GGA-PBEsol predicts that Mn<sub>4</sub>PtPdNi<sub>2</sub> (space group Cmmm, orthorhombic) (at a pressure of 10 GPa) has a density of states within about 0.2 eV of the Fermi level of 1.321 states/eV per atom, a spin polarisation near the Fermi level of 36.99 % and a largest spin moment on one atom of 1.627 μB.

TPSS gives LaYSn<sub>2</sub>Sb<sub>2</sub>O<sub>12</sub> (space group P31m, trigonal) ((0001)-plane biaxial strain: +2.25%) (remark: doubtful) a hole mass (harmonic mean over directions) of 3.804 m_e.

r2SCAN+SOC gives LiLu<sub>2</sub>NbO<sub>6</sub> (space group P2<sub>1</sub>/c, monoclinic) ((010)-plane biaxial strain: -0.8%) a volume of 11.4 Å³ per atom.

HSE12 gives Sr<sub>2</sub>Ag<sub>2</sub>PSb (space group P-6m2, hexagonal) (at a pressure of 0.5 GPa) a volume of 25.9 Å³ per atom.

MS2 predicts that Sc2AlBN4 (space group Pm) (on the lattice of Ga2AlBN4) has a theoretical band gap of 2.31 eV.

r²SCAN gives BaGd<sub>2</sub>Se<sub>3</sub> (space group P-3m1, trigonal) (remark: not the ground state) a bulk modulus of 63 GPa.

LDA predicts that 4H-zinc sulphide (under uniaxial strain of -3% in the [1-100] direction) has a theoretical smallest direct gap of 1.790 eV. As measured, unstrained ZnS (4H, P63mc) has a band gap of 3.85 eV.

revTPSS predicts that PtN<sub>2</sub>O<sub>2</sub> (space group R-3m, rhombohedral) has an electron effective mass of 2.81 electron masses.

RPA@r2SCAN predicts that K2TaNbO6 (space group P4/mmm) has a formation energy of -2.78 eV per atom.

HSE predicts that KAl<sub>6</sub> (space group Pm-3m, cubic) has a volume of 34.8 Å³ per atom.

LDA predicts that WCr<sub>2</sub>PtC (space group P4/mmm, tetragonal) ((001)-plane biaxial strain: +0.5%) has a magnetic moment of 0.00 μB per atom.

r²SCAN predicts that antimony(III) telluride (space group R-3c, rhombohedral) has a density of 5.732 g/cm³, a mean distance to the nearest neighbour of 3.023 Å, a lattice constant a of 7.683 Å, a lattice constant c of 21.30 Å and a mean distance from the Te site to its 4 nearest neighbours of 3.082 Å. As measured, Sb2Te3 (trigonal, R-3m) has a density of 6.47 g/cm³.

r²SCAN gives In<sub>2</sub>Ga<sub>5</sub>P<sub>3</sub>As<sub>4</sub> (space group R3m, rhombohedral) (at a pressure of 3 GPa) a theoretical band gap of 0.80 eV.

GGA-PBEsol predicts that ScB<sub>4</sub>N<sub>5</sub> (space group Imm2, orthorhombic) has a volume of 7.1 Å³ per atom.

MACE-MPA-0 (machine-learned potential) gives FeCo3Pt3 (space group R3m) a shear modulus (Hill average) of 88.73 GPa, a Young's modulus (Hill average) of 233.9 GPa, an elastic constant C11 of 376.4 GPa, an elastic constant C12 of 165.6 GPa, an elastic constant C13 of 127.8 GPa and an elastic constant C33 of 340.7 GPa.

r2SCAN+SOC gives VMnIrRh (space group Pmmm, orthorhombic) ((001)-plane biaxial strain: +4.5%) (remark: doubtful) a magnetic moment of 0.47 μB per atom.

GGA-PBEsol predicts that Mo<sub>2</sub>As<sub>3</sub> (space group C2/m, monoclinic) ((001)-plane biaxial strain: +0.8%) has a volume of 17.1 Å³ per atom.

r²SCAN predicts that TaNb<sub>2</sub>Mo<sub>3</sub> (space group I4/mmm, tetragonal) has a volume of 16.7 Å³ per atom.

GGA-PBEsol predicts that Mo<sub>2</sub>Cr<sub>2</sub>C<sub>3</sub> (space group C2/m, monoclinic) (under uniaxial strain of -1.5% in the [010] direction) has a theoretical band gap of 0.00 eV.

GGA-PBEsol predicts that Ba<sub>2</sub>FePbO<sub>6</sub> (space group Fm-3m, cubic) (at a pressure of 3 GPa) (remark: not the ground state) has a volume of 13.5 Å³ per atom.

HSE12s gives CaVCrB<sub>6</sub> (space group Imm2, orthorhombic) ((001)-plane biaxial strain: +1.6%) a volume of 9.4 Å³ per atom.

r²SCAN predicts that Lu4Sc2IrO12 (space group P1) has a largest spin moment on one atom of 1.365 μB.

r²SCAN predicts that orthorhombic Bi2Se3 (space group Pnma) (-0.75% uniaxial strain along [010]) has an electron effective mass of 0.29 electron masses. Experimentally, unstrained Bi2Se3 (R-3m) has an electron mass of 0.16 m_e (density-of-states, from transport, extrapolated to band edge).

PBEsol+SOC predicts that Y4Rh3Pt (space group P4/mmm) has a density of states within about 0.2 eV of the Fermi level of 0.509 states/eV per atom.